{"compound": "orthorhombic LiCuZnHfS4", "space_group": "P222", "method": "AM05", "calculated smallest direct gap [eV]": 1.485}
{"compound": "trigonal Sn2SiSSe5", "space_group": "P3m1", "method": "r2SCAN+rVV10", "formation energy [eV per atom]": -0.4}
{"compound": "orthorhombic HfSn2", "space_group": "Cmcm", "method": "r2SCAN-L", "reflectance at 589 nm [%]": 56.59, "refractive index at 589 nm": 3.994, "extinction coefficient at 589 nm": 3.445, "refractive index at 193 nm": 0.859, "extinction coefficient at 193 nm": 2.762}
{"compound": "tetragonal TaPd8", "space_group": "I4/mmm", "method": "HSE06", "elastic constant C33 [GPa]": 241.3, "elastic constant C44 [GPa]": 94.29, "Poisson's ratio (Hill average)": 0.333, "longitudinal speed of sound in a polycrystal [km/s]": 4.742, "transverse speed of sound in a polycrystal [km/s]": 2.373, "elastic Debye temperature [K]": 321.3}
{"compound": "triclinic Pd2Cu13", "space_group": "P-1", "system": "-1.5% biaxial strain in the (001) plane", "method": "HISS", "density of states within about 0.4 eV of the Fermi level [states/eV per atom]": 0.230}
{"compound": "tetragonal Sc2PdAu", "space_group": "P4/mmm", "method": "PET-OMat-S (machine-learned potential)", "shear modulus (Hill average) [GPa]": 29.84, "Young's modulus (Hill average) [GPa]": 81.83, "elastic constant C11 [GPa]": 127.6, "elastic constant C12 [GPa]": 91.60, "elastic constant C13 [GPa]": 96.19, "elastic constant C33 [GPa]": 127.8}
{"compound": "Cs2MoBr5I", "space_group": "I4mm", "method": "mBEEF", "largest spin moment on one atom [μB]": 1.775}
{"compound": "orthorhombic barium copper tin sulfide (BaCu2SnS4)", "space_group": "I222", "system": "at 2 GPa", "method": "r2SCAN", "volume [Å³ per atom]": 23}